Calculations on CuAu-ordered GaAlAs2 with RPBE yield a Hill-averaged shear modulus G_H of 39.03 GPa and a Hill-averaged Young's modulus of 96.37 GPa. With MACE-MPA-0 (machine-learned potential), we obtain for HfTiFe2H2 in Amm2 a mean atomic volume of 10.2 Å³/atom.